Calculated properties

rev-vdW-DF2 run on the transition state for diffusion of S into the Ni/Si-terminated NiSi(111) surface, axes b < a < c, 1.3 S atoms/nm², between its most stable site on the surface and that up to 2.15 Å deep (remark: rough, as the saddle is mainly a motion of other atoms; the saddle leads to a state with a displaced host atom) finished: frequency ν of the softer of the two S vibrations perpendicular to the diffusion path, host held fixed = 332 cm⁻¹, higher of the two S vibrational frequencies perpendicular to the path (host atoms fixed) = 364 cm⁻¹
rev-vdW-DF2 run on atomic S on the Mo(110) surface, 1.8 S atoms/nm², most stable site finished: S vibrational frequency (lowest of three modes, frozen lattice) = 40 cm⁻¹, second lowest of the three S normal-mode frequencies in a rigid host = 246 cm⁻¹, frozen-host frequency of the hardest of the three vibrational modes of the sulfur atom = 319 cm⁻¹